According to GLLB-SC, monoclinic ordered Mg0.5Cd0.5Se0.75Te0.25 (C2, monoclinic) has a hole conductivity effective mass (directional harmonic mean) of 0.449 m_0.
According to rVV10, trigonal RhC6N6H3 (P-31m, trigonal) (-1.2% isotropic strain within the (0001) plane) (remark: doubtful) has a hole conductivity effective mass (directional harmonic mean) of 3.015 m_0.
According to DFT-PBEsol, KSnP (P63mc) has a hole conductivity effective mass (directional harmonic mean) of 0.382 m_0, a Hill shear modulus of 20.03 GPa, a modulus of elasticity (Hill average) of 49.54 GPa, a C11 of 67.87 GPa and a C12 of 20.23 GPa.
At the DFT-PBEsol level, orthorhombic Y2Ga4AlBN8 (Amm2, orthorhombic) shows a hole conductivity effective mass (directional harmonic mean) of 1.066 m_0 and a median energy of optical excitations of 6.077 eV.
According to LAK, tetragonal VSn2O6 (P42/mnm, tetragonal) (remark: not the ground state) has a hole conductivity effective mass (directional harmonic mean) of 3.710 m_0 and a maximum atom-resolved spin moment of 1.003 Bohr magnetons.
At the AM05 level, B4P3As (I-42m) shows a hole conductivity effective mass (directional harmonic mean) of 0.275 m_0.
At the DFT-r2SCAN level, beta-CuCNS (P63mc, hexagonal) (-4.5% uniaxial deformation along [11-20], cell otherwise fixed) shows a hole conductivity effective mass (directional harmonic mean) of 0.825 m_0, an energy relative to the unstrained structure of 7.292 meV per atom and a uniaxial stress σ (positive in tension) of -2.845 GPa.
At the TASK level, C3H6N8O6 (P-1) (remark: doubtful) shows a hole conductivity effective mass (directional harmonic mean) of 5.811 m_0.
According to mBJ, trigonal BaMgAg2Ta2O8 (P-3, trigonal) (remark: doubtful) has a hole conductivity effective mass (directional harmonic mean) of 2.752 m_0.
At the HSE06+D3(BJ) level, triclinic C12H10CuN12 (P-1, triclinic) (+1.5% isotropic strain within the (001) plane) (remark: doubtful) shows a hole conductivity effective mass (directional harmonic mean) of 4.686 m_0.
According to PBEsol+D3(BJ), hydrogen bromide phase III (+2.4% biaxial strain in (001), no Poisson relaxation) has a hole conductivity effective mass (directional harmonic mean) of 1.379 m_0.
At the DFT-r2SCAN level, trigonal HfSiC2 (P3m1, trigonal) shows a hole conductivity effective mass (directional harmonic mean) of 0.750 m_0.